Computed values

According to GGA-PBE, AlIn₂Ga₃P₆ in Cm, monoclinic (remark: doubtful: it includes the strain energy of another functional's geometry) has an alloy formation enthalpy from the Cm parent compounds InGaP₂ and AlGaP₂ of 2.793 meV/atom.